Simulation summary

[transition-state theory on HSE06-D3(BJ)//r2SCAN+rVV10 with a CCSD(T) cluster correction] α-cristobalite SiO2(101) with an F coverage of 4.9 nm⁻², etch step (*O)SiF3 + F(g) → *O• + SiF4(g) (F• breaking the last Si-O back bond, from the Si side; once the site has reacted with 2 HF), periodic surface cell, 1.63 nm² in area (remark: this method missed its lab check on barriers; a barrierless path may exist; semilocal DFT tends to lower or remove radicals' barriers): log10 of the rate of crossing the barrier in s⁻¹ (from the gas at 1 Torr, per free site, 25 °C) = -7.3, log10 of the rate of crossing the barrier in s⁻¹ (from the gas at 1 Torr, per free site, 250 °C) = -2.4, log10 of the rate of crossing the barrier in s⁻¹ (from the gas at 1 Torr, per free site, 600 °C) = 0.2